Computed values

MoCo2Al2Ge3 (space group P-1, No. 2) / r2SCAN, from the Fermi surface / mean free-carrier plasma frequency ωpl 1.69 eV
InGa3Te4 (space group R3m, No. 160) / HSE06+D3 / calculated electronic band gap 0.61 eV
PbCu2SnTe3 (space group Pnma, No. 62) / r2SCAN+rVV10 / lowest optic-mode frequency ω_opt,min -14 cm-1 / maximum phonon frequency ω_max at Γ (with NAC) 231 cm-1
Ba2Sn (space group Pnma, No. 62) / r²SCAN / density 4.90 g/cm^3 / E_hull (compound itself excluded from the hull) -64 meV per atom / cohesive energy per atom 3.21 eV atom⁻¹
CaAl2Si2 (space group P-3m1, No. 164) / linear response in PBEsol / electron-phonon coupling strength 0.20
CaIn2 (space group P63/mmc, No. 194) / r2SCAN+rVV10, from the Fermi surface / mean free-carrier plasma frequency ωpl 2.11 eV
NaCd(SCN)3 (space group P63/m) / r²SCAN / calculated Eg^dir 3.94 eV
SnTaS2 (space group R-3m, No. 166) / vdW-DF-cx / E_f -0.88 eV atom⁻¹
Fe3Si (space group Fm-3m, No. 225) / r²SCAN / max. atomic moment 2.65 μB / saturation magnetization 1.72 T / abs(P(EF)) 40 % / magnetic energy difference ΔE = E_other − EFM (lowest-energy other order) 80 meV per magnetic atom [experimental value: ordered moment = 2.3 μB (D03, for Fe, B site, approximate, neutron diffraction), saturation magnetisation = 1.24 T]
Na2LiBaH4F (space group I4/mcm, No. 140) / HSE / calculated electronic band gap 3.89 eV
Cs2Nb3TcO12 (space group R3m, No. 160) / r²SCAN / E_f -2.48 eV atom⁻¹
TaIO2F4 (space group C2, No. 5) / r2SCAN+D4 / volume per atom 16.1 A^3/atom